Computed values

DyMn2Si2 in I4/mmm; r²SCAN; resistivity × MFP, worst axis: 19.7 ×10⁻¹⁶ Ω m²
Ir5NbTi2 in No. 55; r²SCAN; resistivity × MFP, worst axis: 21.9 ×10⁻¹⁶ Ω m²
Pd2SbSn in No. 187; r²SCAN; resistivity × MFP, worst axis: 13.3 ×10⁻¹⁶ Ω m²
As4Ni2Pd2Ti2Zr in No. 6; r²SCAN; resistivity × MFP, worst axis: 171 ×10⁻¹⁶ Ω m²